Calculated properties

When LiZrRuAs (F-43m) is calculated with DFT-HSE06, the calculated minimum direct band gap is 1.955 eV.

We ran MGGAC on GaAlAsSb (R3m) and found that its calculated minimum direct band gap is 0.667 eV.